Pb2Si4CGe5 (P3m1), at 6 GPa by r2SCAN => density of states N(E) averaged over approximately E_F ± 0.4 eV 0.333 states/eV per atom
Sn3WSTe7 (Pm, monoclinic), lattice parameters set to WMo3STe7 values by r2SCAN+rVV10 => density of states N(E) averaged over approximately E_F ± 0.4 eV 0.455 states/eV per atom
Zn3Cu3OS5 (P3m1, trigonal), under 3 GPa pressure by LDA => density of states N(E) averaged over approximately E_F ± 0.4 eV 0.235 states/eV per atom
Fe4ZnCaO8 (R3m, rhombohedral), -4.5% [1-100] uniaxial strain by PBE (remark: doubtful: the cells may differ in a second way, such as a distortion that only some of them made, so their differences needn't come from the stated change) => density of states N(E) averaged over approximately E_F ± 0.4 eV 0.462 states/eV per atom, spin polarization near the Fermi level -26.57 %, maximum local spin moment 3.641 μ_B, energy difference ΔE with respect to the unstrained lattice 8.424 meV per atom, uniaxial stress (tension positive) -5.716 GPa
ScCu6Al6 (Immm) by PBE => density of states N(E) averaged over approximately E_F ± 0.4 eV 0.299 states/eV per atom
iron monoantimonide (P63/mmc, hexagonal), ferromagnetic by LAK => density of states N(E) averaged over approximately E_F ± 0.4 eV 0.954 states/eV per atom, spin polarization near the Fermi level -59.95 %, maximum local spin moment 2.314 μ_B
Ti6SeS5 (P-6m2, hexagonal) by r2SCAN+rVV10 => density of states N(E) averaged over approximately E_F ± 0.4 eV 0.538 states/eV per atom
MoNbTaP3 (Amm2, orthorhombic) by PBEsol => density of states N(E) averaged over approximately E_F ± 0.4 eV 0.349 states/eV per atom
Ta3VC4 (Cmmm) by LDA (VWN) => density of states N(E) averaged over approximately E_F ± 0.4 eV 0.386 states/eV per atom
Al7Co4Ir (Pmmm, orthorhombic), under biaxial strain of -0.5% in the (001) plane by PBE => density of states N(E) averaged over approximately E_F ± 0.4 eV 0.627 states/eV per atom, energy difference ΔE with respect to the unstrained lattice 0.928 meV per atom, average in-plane normal stress (+ tensile, − compressive) -1.889 GPa
MnCd3O4 (Pm-3m, cubic), -3% [001] uniaxial strain by PBEsol => density of states N(E) averaged over approximately E_F ± 0.4 eV 0.069 states/eV per atom, maximum local spin moment 4.387 μ_B, energy difference ΔE with respect to the unstrained lattice 5.026 meV per atom, uniaxial stress (tension positive) -4.484 GPa
Si2CGe (P3m1, trigonal), under biaxial strain of -1% in the (0001) plane by LDA => density of states N(E) averaged over approximately E_F ± 0.4 eV 0.247 states/eV per atom
MoW6N7 (P-6m2, hexagonal), under biaxial strain of +3% in the (11-20) plane by PBE => density of states N(E) averaged over approximately E_F ± 0.4 eV 0.546 states/eV per atom
hexagonal Mg2Ni (P6222), +2.4% biaxial strain in the (11-20) plane, other dimensions held by LDA => density of states N(E) averaged over approximately E_F ± 0.4 eV 0.533 states/eV per atom
PtSn4Se10 (P-3m1, trigonal), +2% [11-20] uniaxial strain by vdW-DF-cx => density of states N(E) averaged over approximately E_F ± 0.4 eV 0.114 states/eV per atom
Co9MoTa2 (R3m, rhombohedral), under biaxial strain of +1.6% in the (0001) plane by LDA => density of states N(E) averaged over approximately E_F ± 0.4 eV 0.999 states/eV per atom, energy difference ΔE with respect to the unstrained lattice 10.45 meV per atom, average in-plane normal stress (+ tensile, − compressive) 8.976 GPa